First-principles data

We ran transition-state theory on rev-vdW-DF2//r2SCAN+rVV10 (no better than guessing on published processes) on the initial uptake of tetrakis(tert-butoxo)hafnium after the inhibitor bis(dimethylamino)dimethylsilane (100 Pa; a full layer wherever it stays) on clean copper (111) versus OH-terminated amorphous SiO2 (4.1 OH/nm²) (precursor supplied at 10 Pa) (remark: this method missed its lab check on sticking probabilities; first steps on ideal surfaces, not a film's selectivity; one patch of a glass that a learned potential made; the slab has a lower form; this approach missed its lab check on selectivity; uptake on SiO2 may be too high) and found that its log10 of the relative uptake rate on Cu(111) versus SiO2 at 150 °C is 17.6.